First-principles data

TaMoGe2Si2 (C2/m) was studied in DFT (PBEsol), where its compression modulus equals 187 GPa.
PtNiSb$_{2}$ (P$\bar{3}$m1) was studied in HSEsol, where its cell volume per atom equals 18.2 Å^3/atom.
Within DFT (PBEsol), LaTeI (P4/nmm) is found to have a theoretical E$_{gap}$ of 0.38 eV.
Within DFT (PBEsol), Pd3PtAg2S6 (P-3m1) (at 8 GPa) is found to have a cell volume per atom of 16.3 Å^3/atom.
Ti3Pd5 (P4/mmm) (+0.8% biaxial strain in the (110) plane) was studied in HSE06 hybrid DFT, where its strain energy equals 1.905 meV atom⁻¹ and its average in-plane stress (tensile positive) equals 2.457 GPa.
Sn$_{4}$S$_{3}$O$_{3}$ (Cm) was studied in rVV10, where its compression modulus equals 30 GPa.
ordered Sc$_{0.25}$Al$_{0.75}$N (Amm2) ((010) in-plane biaxial strain of +2%, no out-of-plane cell relaxation) was studied in G0W0+BSE, where its refractive index at 589 nm including excitonic effects equals 2.353.
ordered Ge$_{0.4}$Sn$_{0.6}$ (R3m) (+4.5% isotropic strain within the (0001) plane) was studied in HSE06 hybrid DFT, where its cell volume per atom equals 32.2 Å^3/atom.
NbYP$_{2}$ (R$\bar{3}$m) was studied in HSE06 hybrid DFT, where its density of states within about 0.2 eV of the Fermi energy equals 0.291 states/eV per atom and its average Fermi velocity equals 5.308 10⁵ m/s.
B20 NiSi (P213) was studied in MS1, where its density of states within about 0.2 eV of the Fermi energy equals 0.317 states/eV per atom.
Within r2SCAN+rVV10, Pt3TeO2Se3 (Cm) is found to have an orientationally averaged effective hole mass (harmonic average) of 0.602 m₀ and a maximum zone-centre vibrational frequency of the computational cell of 492.4 cm⁻¹.
YNaS$_{2}$ (P$\bar{3}$m1) was studied in PET-OMAD-S (machine-learned potential), where its ΔE$_{f}$ equals -1.85 eV atom⁻¹.